{"compound": "CoSi2", "space_group": "Fm-3m", "system": "cleavage through a sheet of Ni on Co sites in the (111) plane, fluorite-type structure, 2.05 Ni per nm² or 1 per 4 primitive cells of the plane, neutral cell, cut between atomic planes 1.53 Å apart, with Si outermost on both sides", "method": "PBEsol on rescaled r2SCAN geometries", "remark": "not checked against measurements", "change in the rigid work of separation per Ni atom (from the pure crystal's) [eV]": -0.21, "peak traction (in rigid separation, estimated at r2SCAN's peak opening) [GPa]": 28.8, "relative change in the peak traction (from the pure crystal's, estimated at r2SCAN's peak opening) [%]": -1.1}